First-principles data

tetragonal Sr-Ni-Pd-Ga compound Sr$_{2}$NiPd$_{4}$Ga$_{3}$ (P-4m2) was studied in r2SCAN, where its electric field gradient (EFG) V$_{zz}$ at strontium nuclei equals 1.02 ×10²¹ V/m², its asymmetry parameter of the electric field gradient at Sr equals 0.10, its absolute value of eQV_zz/h at the strontium nucleus equals 7.54 MHz, its highest-frequency Sr NQR line equals 1.26 MHz, its electric field gradient (EFG) V$_{zz}$ at nickel nuclei equals -0.76 ×10²¹ V/m² and its asymmetry parameter of the electric field gradient at Ni equals 0.00.
Within r2SCAN, YPd2In2 (P21/m) is found to have a mean Bader effective charge Q$_{B}$ of Y of 1.75 e, a mean Bader effective charge Q$_{B}$ of Pd of -1.03 e and a mean Bader effective charge Q$_{B}$ of In of 0.16 e.